Formula & Space group & System & Theory & Remark & Formation energy [eV/atom] \\
\hline
Cs2SnBrClI4 & I4mm & - & GGA-PBEsol & - & -1.24 \\
vanadium niobium oxide (VNbO$_5$) & C2/m & - & r²SCAN & - & -2.66 \\
niobium molybdenum tungsten selenide (NbMoW$_2$Se$_8$) & Pmm2 & - & PET-OMAD-S (machine-learned potential) & doubtful: it includes the strain energy of another functional's geometry & -0.70 \\
TiHfTaNbO8 & P-1 & - & SevenNet-0 (machine-learned potential) & - & -2.93 \\
Ga$_2$Al$_2$Sb$_3$As & Pm & - & r²SCAN & doubtful: it includes the strain energy of another functional's geometry & -0.29 \\
GeSi5C5Sn & P3m1 & - & r2SCAN+SOC & doubtful: it includes the strain energy of another functional's geometry & 0.17 \\
hafnium titanium nitride (HfTi$_2$N$_3$) & C2/c & - & LDA & - & -2.40 \\
AlIn$_3$Ga$_2$P$_2$Sb$_4$ & C2 & - & r²SCAN & - & -0.27 \\
calcium nickel silicide (CaNi$_2$Si) & P6$_3$/mmc & - & PET-OMat-S (machine-learned potential) & - & -0.54 \\
InSbTe$_3$ & R3m & sheet, 1 layer & PBE+D3(BJ) & - & -0.10 \\
yttrium gallium indium nitride (YGaInN$_3$) & Cc & - & GGA-PBE & - & -0.58 \\
ordered Hf$_{0.5}$Zr$_{0.5}$N & P4/mmm & - & PET-OMAD-S (machine-learned potential) & - & -1.96 \\
Hf3VSe8 & C2/m & sheet, 1 layer & PBE+rVV10L & doubtful: it includes the strain energy of another functional's geometry & -1.05 \\
barium scandium oxide (Ba$_3$Sc$_2$O$_6$) & I4/mmm & - & GGA-PBEsol & - & -3.14 \\
KNaMn$_2$Fe$_2$As$_4$ & Cmm2 & - & r²SCAN & doubtful: it includes the strain energy of another functional's geometry & -0.28 \\
tantalum vanadium oxide (TaVO$_5$) & P2/m & - & GGA-PBE & - & -2.50 \\